Computed values

The In_Fe defect (6-fold site) in ferroferric oxide in I4₁/amd, no. 141 (1 in 12) was studied in HSE12, where its total magnetic moment per cell equals 51 μ_B and its maximum atom-resolved spin moment equals 4.242 μ_B.
The neutral V_Si defect (next to 2 Si and 8 W) in W₉NiSi₆ in C2, no. 5 (32-atom cell) was studied in r²SCAN, where its average displacement of first-nearest-neighbor atoms away from the defect site equals -0.044 Å and its maximum host-atom displacement equals 0.100 Å.
Within r²SCAN, a slab cut parallel to the (112̄0) plane of SrAu₂AgAl₂ (about 9 Å thick, with Cd for the outermost Ag) (remark: doubtful) is found to have a near-Fermi-level density of states (DOS, window half-width ≈ 0.2 eV) of 0.431 states/eV per atom.
Within HSE, a (010)-oriented Nb₅Al surface in Cmmm, no. 65 (6.8 Å film) (remark: doubtful: it includes the strain energy of another functional's geometry) is found to have a specific surface energy of 2.75 J m⁻².
ordered Ta₀.₅Nb₀.₅ in R3̄m, no. 166 was studied in r²SCAN+SOC, where its average volume per atom equals 18.5 Å³/atom.
The (100) surface of YPt3As in I4mm (6.0 Å film) was studied in HISS, where its computed E_gap equals 0.00 eV.
A neutral Pd-on-Ca antisite in Ca2MnPd9 in P4/mmm (24-atom cell) was studied in PBEsol+DMFT, where its largest long-lived d-shell local moment in the paramagnetic state equals 4.097 μ_B and its largest equal-time local magnetic moment of any d shell equals 4.167 μ_B.
a (112̄0)-oriented V₂CGe surface in R3m, no. 160 (8.8 Å film) was studied in HSE, where its near-Fermi-level density of states (DOS, window half-width ≈ 0.2 eV) equals 0.409 states/eV per atom.
Within r²SCAN, Ga substituting for Ge (site 4 of 6) in Ge3C4 in Cm (1 in 18) is found to have a b of 2.703 Å, a unit-cell parameter c of 10.72 Å and a ΔV/V (per-atom volumes) of -0.001 %.
RbTlCdSe₂ in C2/m, no. 12 was studied in HISS, where its computed E_gap equals 2.13 eV.
NiCu₃ in R3̄m, no. 166 was studied in GGA-PBEsol, where its cell length a equals 2.496 Å, its unit-cell parameter c equals 49.02 Å, its ρ_calc equals 9.392 g/cm³, its ⟨dNN⟩ equals 2.485 Å and its shortest interatomic distance equals 2.478 Å.
Within GGA-PBEsol, BaPdIn in P2₁3, no. 198 is found to have a near-Fermi-level density of states (DOS, window half-width ≈ 0.4 eV) of 0.656 states/eV per atom, a Voigt–Reuss–Hill shear modulus of 7.09 GPa, a polycrystalline Young's modulus (Hill) of 20.09 GPa, a C11 of 50.54 GPa, a C12 of 35.62 GPa and a C44 of 6.85 GPa.
The Cl_Se defect (3-fold site) in Cs₂BaCd₂Se₄ in C2/m, no. 12 (1 in 12) was studied in GGA-PBEsol (remark: doubtful: the moment doesn't fit the electron count, so bands are partly filled on this k-mesh), where its total magnetic moment per cell equals 0.889 μ_B and its maximum atom-resolved spin moment equals 0.136 μ_B.
Within SevenNet-l3i5 (machine-learned potential), Ti₄SiC₂As in P6̄m2, no. 187 is found to have a frequency of the lowest Γ-point optical mode (negative values denote imaginary frequencies) of 86.66 1/cm.
ordered Ge₀.₃₇₅Sn₀.₃₇₅Si₀.₂₅ in Cm, no. 8 was studied in LDA (remark: doubtful: it includes the strain energy of another functional's geometry), where its E_form equals 0.06 eV/atom.
Within r²SCAN, the neutral V_N defect (site 1 of 2) in In₈N₃As₅ in I4̄m2, no. 119 (32-atom cell, from the pure elements) is found to have a formation energy of 0.49 eV.